First-principles data

(11-20)-oriented rhombohedral ordered Cd0.4Zn0.6Se surface (space group R3m), thickness t = 6.1 Å by SOGGA (remark: doubtful: it includes the strain energy of another functional's geometry) => γ_surf 0.38 J m-2
tetragonal ScPd14Zn (space group P4/mmm) by GGA-PBEsol => formation energy per atom -0.30 eV/atom